At the DFT-PBE level, an isolated sheet of SnP<sub>2</sub>S<sub>6</sub> shows an ionization potential (IP) of 6.33 eV.
At the CHGNet 0.3.0 (machine-learned potential) level, CrN (space group #139) (-4.5% biaxial strain parallel to (001), zero out-of-plane strain) shows a strain energy E<sub>s</sub> of 49.38 meV atom⁻¹ and a half-trace of the in-plane stress tensor (compression negative) of -24.05 GPa.